Computed values

trigonal LuH3, V_H^0 (next to 6 H and 3 Lu), H-rich case, periodic cell with 24 atoms by hybrid DFT (HSE06) (remark: doubtful: it includes the strain energy of another functional's geometry) -> formation energy 1.04 eV
(110) ordered TiIn0.8Ga0.2 surface (P4/mmm), 8.3-Å-thick slab by DFT (r2SCAN) -> near-Fermi-level density of states (DOS, window half-width ≈ 0.2 eV) 1.098 states/eV per atom